Calculated properties

According to SevenNet-0 (machine-learned potential), AgGaO$_{2}$ (silver gallate) (I-42d, tetragonal) (+2.4% uniaxial strain along [110], other dimensions held) has an energy relative to the unstrained structure of 3.605 meV per atom and an axial stress under uniaxial loading (tensile positive) of 3.296 GPa. According to r2SCAN+rVV10, SrPdH4 (Immm) (+1.5% shear strain between [001] and [100]) has an energy relative to the unstrained structure of 0.096 meV per atom and a tangential stress of 0.170 GPa. At the PET-OMat-S (machine-learned potential) level, ScGaAl2N4 (Cmmm) (+2.4% uniaxial strain along [100]) shows an energy relative to the unstrained structure of 5.540 meV per atom and an axial stress under uniaxial loading (tensile positive) of 7.548 GPa. At the DFT-PBEsol level, CaIrO3-type magnesium metasilicate (+2.25% shear strain between [010] and [100]) shows an energy relative to the unstrained structure of 0.978 meV per atom and a tangential stress of 1.699 GPa. At the r2SCAN+rVV10 level, HfZr$_{4}$S$_{3}$Se$_{7}$ (P3m1, trigonal) (+3% uniaxial strain along [11-20], other dimensions held) shows an energy relative to the unstrained structure of 8.349 meV per atom and an axial stress under uniaxial loading (tensile positive) of 3.505 GPa. According to SevenNet-0 (machine-learned potential), BaSi2 (P6/mmm) (-2% biaxial strain in the (11-20) plane) has an energy relative to the unstrained structure of 2.660 meV per atom and an average in-plane stress (σ$_{xx}$ + σ$_{yy}$)/2 (tensile > 0) of -0.886 GPa. According to WC, GeSi$_{2}$ (P-3m1, trigonal) (-1.5% biaxial strain in the (0001) plane) has an energy relative to the unstrained structure of 6.244 meV per atom and an average in-plane stress (σ$_{xx}$ + σ$_{yy}$)/2 (tensile > 0) of -3.223 GPa. According to DFT-r2SCAN, Ga$_{4}$AlBN$_{6}$ (R3, rhombohedral) (+2% uniaxial strain along [0001], other dimensions held) has an energy relative to the unstrained structure of 5.261 meV per atom and an axial stress under uniaxial loading (tensile positive) of 8.161 GPa. According to DFT-HSE06, AgSn$_{2}$ (Fm-3m, cubic) (+1.6% biaxial strain in the (111) plane, other dimensions held) has an energy relative to the unstrained structure of 4.799 meV per atom and an average in-plane stress (σ$_{xx}$ + σ$_{yy}$)/2 (tensile > 0) of 1.824 GPa. According to DFT-r2SCAN, TiSiC$_{2}$ (P3m1, trigonal) (-1% uniaxial strain along [0001]) has an energy relative to the unstrained structure of 0.603 meV per atom and an axial stress under uniaxial loading (tensile positive) of -1.638 GPa. According to DFT-r2SCAN, CoIr$_{3}$Sb$_{4}$Te$_{4}$ (R3, rhombohedral) (-1.2% biaxial strain in the (0001) plane) has an energy relative to the unstrained structure of 5.045 meV per atom and an average in-plane stress (σ$_{xx}$ + σ$_{yy}$)/2 (tensile > 0) of -3.168 GPa. At the EAM (force field) level, PdNi$_{2}$Al (P4/mmm, tetragonal) (-1.5% uniaxial strain along [001], other dimensions held) shows an energy relative to the unstrained structure of 1.170 meV per atom and an axial stress under uniaxial loading (tensile positive) of -1.845 GPa. At the PET-MAD-S 1.6 (machine-learned potential) level, fluorite cadmium(II) fluoride (-1.5% uniaxial strain along [111]) shows an energy relative to the unstrained structure of 0.701 meV per atom and an axial stress under uniaxial loading (tensile positive) of -1.167 GPa. According to DFT-HSE06, A15 V$_{3}$Au (-2.4% biaxial strain in the (001) plane) has an energy relative to the unstrained structure of 27.73 meV per atom and an average in-plane stress (σ$_{xx}$ + σ$_{yy}$)/2 (tensile > 0) of -13.85 GPa. According to DFT (LDA), PbF4 (I4/mmm) (+0.5% biaxial strain in the (001) plane) has an energy relative to the unstrained structure of 0.538 meV per atom and an average in-plane stress (σ$_{xx}$ + σ$_{yy}$)/2 (tensile > 0) of 1.292 GPa. According to DFT-PBEsol, Ca$_{2}$ThS$_{4}$ (Cmmm, orthorhombic) (-4.5% uniaxial strain along [001], other dimensions held) has an energy relative to the unstrained structure of 18.15 meV per atom and an axial stress under uniaxial loading (tensile positive) of -4.995 GPa. According to DFT-PBEsol, delafossite LaCuO$_{2}$ (R-3m, rhombohedral) (+1% uniaxial strain along [11-20]) has an energy relative to the unstrained structure of 0.595 meV per atom and an axial stress under uniaxial loading (tensile positive) of 1.196 GPa. According to DFT-PBEsol, MgZn$_{3}$S$_{2}$Se$_{2}$ (R3m, rhombohedral) (+1% uniaxial strain along [0001]) has an energy relative to the unstrained structure of 0.678 meV per atom and an axial stress under uniaxial loading (tensile positive) of 1.012 GPa. At the GFN1-xTB (tight binding) level, InGaP$_{2}$ (P3m1, trigonal) (-2.25% uniaxial strain along [1-100], other dimensions held) shows an energy relative to the unstrained structure of 4.538 meV per atom and an axial stress under uniaxial loading (tensile positive) of -2.721 GPa. At the GFN1-xTB (tight binding) level, In$_{4}$GaP$_{3}$As$_{2}$ (R3m, rhombohedral) (+3% uniaxial strain along [11-20]) shows an energy relative to the unstrained structure of 4.055 meV per atom and an axial stress under uniaxial loading (tensile positive) of 1.726 GPa. At the PET-OMat-S (machine-learned potential) level, MgYScPt$_{2}$ (I-4m2, tetragonal) (+1.5% biaxial strain in the (001) plane) shows an energy relative to the unstrained structure of 3.144 meV per atom and an average in-plane stress (σ$_{xx}$ + σ$_{yy}$)/2 (tensile > 0) of 1.558 GPa. According to MEAM (force field), delta-Al$_{3}$Ni$_{2}$ (+2.25% shear strain between [0001] and [11-20]) has an energy relative to the unstrained structure of 0.906 meV per atom and a tangential stress of 0.911 GPa. At the r2SCAN+SOC level, CaZrGeO$_{5}$ (C2/c, monoclinic) (+1.6% biaxial strain in the (001) plane) shows an energy relative to the unstrained structure of 4.340 meV per atom and an average in-plane stress (σ$_{xx}$ + σ$_{yy}$)/2 (tensile > 0) of 3.171 GPa. At the PET-OMat-S (machine-learned potential) level, TaCr2Mn (F-43m) (-1.2% biaxial strain in the (111) plane) shows an energy relative to the unstrained structure of 3.983 meV per atom and an average in-plane stress (σ$_{xx}$ + σ$_{yy}$)/2 (tensile > 0) of -4.069 GPa. At the PET-OMat-S (machine-learned potential) level, CaRu$_{2}$GeAs (I4mm, tetragonal) (+1% biaxial strain in the (100) plane, other dimensions held) shows an energy relative to the unstrained structure of 2.584 meV per atom and an average in-plane stress (σ$_{xx}$ + σ$_{yy}$)/2 (tensile > 0) of 2.178 GPa. According to optB88-vdW, CuSn$_{2}$GaO$_{4}$ (C2/m, monoclinic) (+1% uniaxial strain along [001]) has an energy relative to the unstrained structure of 0.615 meV per atom and an axial stress under uniaxial loading (tensile positive) of 1.347 GPa. According to PET-MAD-S 1.6+D3(BJ) (machine-learned potential), InTe (indium(II) telluride) (R3m, rhombohedral) (-3% biaxial strain in the (0001) plane) has an energy relative to the unstrained structure of 14.49 meV per atom and an average in-plane stress (σ$_{xx}$ + σ$_{yy}$)/2 (tensile > 0) of -2.303 GPa. According to DFT-PBEsol, Rb$_{2}$YScSe$_{4}$ (P2/m, monoclinic) (-1.2% uniaxial strain along [001]) has an energy relative to the unstrained structure of 0.824 meV per atom and an axial stress under uniaxial loading (tensile positive) of -0.786 GPa. At the DFT-r2SCAN level, Sr$_{2}$ScO$_{3}$Cl (P4/nmm, tetragonal) (+3% uniaxial strain along [110]) shows an energy relative to the unstrained structure of 7.491 meV per atom and an axial stress under uniaxial loading (tensile positive) of 4.717 GPa. According to DFT-HSE06, Ge$_{2}$Sn$_{3}$ (R3m, rhombohedral) (+1.5% biaxial strain in the (0001) plane) has an energy relative to the unstrained structure of 5.354 meV per atom and an average in-plane stress (σ$_{xx}$ + σ$_{yy}$)/2 (tensile > 0) of 1.560 GPa. According to DFT-r2SCAN, Rb$_{2}$K$_{2}$SeS (Pmn2$_{1}$, orthorhombic) (+1% biaxial strain in the (010) plane) has an energy relative to the unstrained structure of 0.792 meV per atom and an average in-plane stress (σ$_{xx}$ + σ$_{yy}$)/2 (tensile > 0) of 0.366 GPa. At the SevenNet-0+D3(BJ) (machine-learned potential) level, Ba2Sr2P2O (I4/mmm) (-1% biaxial strain in the (001) plane) shows an energy relative to the unstrained structure of 1.807 meV per atom and an average in-plane stress (σ$_{xx}$ + σ$_{yy}$)/2 (tensile > 0) of -1.067 GPa.